Calculations on iodine at the chlorine position (ICl) in Cl1 N5 S5 (C2/c) (1 in 4) with rVV10 yield an energy of substitution of 0.58 eV.
Calculations on niobium at the aluminum position (NbAl) in Al2 Ru1 (I4/mmm) (1 in 18) with r2SCAN meta-GGA yield an energy of substitution of 1.82 eV.
Calculations on silicon at the germanium position (SiGe) (site 2 of 4) in Cu1 Ge4 La2 Ni1 (C2) (1 in 16) with r2SCAN meta-GGA yield an energy of substitution of 0.08 eV.
With PET-OMat-S (machine-learned potential), we obtain for nickel at the zinc position (NiZn) (5-fold site) in Ca3 Cu3 Zn8 (C2/m) (1 in 16) an energy of substitution of 0.24 eV.
Calculations on antimony at the germanium position (SbGe) (8-fold site) in Ge3 La2 Rh4 Sc1 (C222) (1 in 9) with r2SCAN+D3(BJ) (remark: doubtful: it includes the strain energy of another functional's geometry) yield an energy of substitution of -0.40 eV.
Calculations on Ir substituting for Lu in LuTaO4 (P2/c) (1 in 4) with HSE06 hybrid DFT yield an energy of substitution of 8.83 eV.
With DFT (PBEsol), we obtain for zinc at the gold position (ZnAu) (site 1 of 3) in Au1 Sb1 Sn1 (R3) (1 in 12) an energy of substitution of 0.27 eV.
With MACE-MPA-0 (machine-learned potential), we obtain for Si substituting for Ge in Mo4GaGeC2 (P-6m2) (1 in 4) an energy of substitution of -0.34 eV.
Calculations on silicon at the indium position (SiIn) in In1 Pd2 Zn1 (P4/mmm) (1 in 8) with DFT (PBEsol) yield an energy of substitution of 0.26 eV.
With AM05, we obtain for Pb substituting for Ge (site 1 of 2) in La8Ge5Te (I-4) (1 in 10) (remark: doubtful: it includes the strain energy of another functional's geometry) an energy of substitution of 0.66 eV.
Calculations on arsenic at the germanium position (AsGe) in Ca1 Ge1 Mg1 (Pnma) (1 in 8) with OFR2 (remark: doubtful: it includes the strain energy of another functional's geometry) yield an energy of substitution of -0.67 eV.
With PET-OMat-S+D3(BJ) (machine-learned potential), we obtain for indium at the scandium position (InSc) in Br6 Ge1 Rb1 Sc1 (P312) (1 in 6) an energy of substitution of 3.67 eV.
Calculations on aluminum at the gallium position (AlGa) in Ga2 O7 Si2 (P21/c) (1 in 8) with MACE-MPA-0 (machine-learned potential) yield an energy of substitution of -2.89 eV.
Calculations on Ge substituting for C in Zr4RuAlC2 (P-6m2) (1 in 8) with DFT (PBEsol) yield an energy of substitution of 2.87 eV.
Calculations on arsenic at the bismuth position (AsBi) (3-fold site) in At1 Bi1 (C2/m) (1 in 12) with HSE06+D3(BJ) (remark: doubtful: it includes the strain energy of another functional's geometry) yield an energy of substitution of 0.16 eV.
Calculations on Cl substituting for Se (site 3 of 4) in TaMo3Se8 (Pmm2) (1 in 16) with r2SCAN+D3(BJ) yield an energy of substitution of 0.24 eV.
With SevenNet-0 (machine-learned potential), we obtain for Sb substituting for Si in Ta4SiSe8 (F-43m) (1 in 4) an energy of substitution of 0.62 eV.
With DFT-LDA, we obtain for molybdenum at the iron position (MoFe) (15-fold site) in eta-Fe5Si3 (1 in 20) (remark: doubtful: it includes the strain energy of another functional's geometry) an energy of substitution of 1.03 eV.
Calculations on Cu substituting for Zn (site 6 of 8) in Zn8S3Te5 (Pm) (1 in 16) with DFT (PBEsol) yield an energy of substitution of 0.89 eV.
Calculations on Sb substituting for Sn (site 2 of 3) in SnGe (P-1) (1 in 12) with HSE06 hybrid DFT yield an energy of substitution of 0.54 eV.
Calculations on aluminum at the magnesium position (AlMg) in ordered Mg0.2Hg0.4Zn0.4Te (I-4m2) (1 in 5) with DFT (PBEsol) (remark: doubtful) yield an energy of substitution of 1.42 eV.
Calculations on arsenic at the silicon position (AsSi) in Ru1 Si2 Ta2 (C2/m) (1 in 12) with rev-vdW-DF2 (remark: doubtful: it includes the strain energy of another functional's geometry) yield an energy of substitution of 1.24 eV.
Calculations on antimony at the cobalt position (SbCo) in Co2 Hf1 Si2 (I4/mmm) (1 in 10) with MACE-MPA-0 (machine-learned potential) yield an energy of substitution of 3.73 eV.
With r2SCAN meta-GGA, we obtain for Bi substituting for Al in wurtzite AlN (P63mc) (1 in 36) an energy of substitution of 7.71 eV.